* MoReS2Se2 in Cm, no. 8: optB88-vdW (remark: doubtful: it includes the strain energy of another functional's geometry) formation energy per atom -0.6 eV atom⁻¹
* TiSnS3Se in Pm, no. 6: r2SCAN+rVV10 formation energy per atom -1.0 eV atom⁻¹
* SnGeO4 in P21/m, no. 11: MACE-MPA-0+D3(BJ) (machine-learned potential) (remark: doubtful) formation energy per atom -1.8 eV atom⁻¹
* ScGe2SbTe5 in P3m1, no. 156: DFT-LDA (remark: doubtful: it includes the strain energy of another functional's geometry) formation energy per atom -0.4 eV atom⁻¹
* BiScSb2Se2Te4 in Pm, no. 6: DFT (PBEsol) (remark: doubtful: it includes the strain energy of another functional's geometry) formation energy per atom -0.5 eV atom⁻¹
* CaFeCoP2 in I-4m2, no. 119: PET-OMat-S (machine-learned potential) formation energy per atom -0.9 eV atom⁻¹
* Ti2Nb2CoRu3 in Fmmm, no. 69: WC (remark: doubtful: it includes the strain energy of another functional's geometry) formation energy per atom -0.4 eV atom⁻¹
* NbTe4 in P4/mcc: DFT (PBE) formation energy per atom -0.4 eV atom⁻¹
* Co3IrGa12 in Amm2, no. 38: revPBE formation energy per atom -0.2 eV atom⁻¹
* Ni2PdSb4 in C2/m, no. 12: WC formation energy per atom -0.1 eV atom⁻¹
* YScNb2O8 in P2, no. 3: SevenNet-0+D3(BJ) (machine-learned potential) formation energy per atom -3.1 eV atom⁻¹
* GaAl5As6 in Pmm2, no. 25: r2SCAN meta-GGA formation energy per atom -0.6 eV atom⁻¹